Calculated properties

Compound; Space group; Method; States at the Fermi level [per eV per atom]
CuLa2Ca; Cmcm; r2SCAN; 0.91
Co12La2Si7; P-6; r2SCAN; 0.66
Zn4RhNi15; P4/mmm; r2SCAN; 0.69
Nb2PTe2; R-3m; r2SCAN+rVV10; 0.41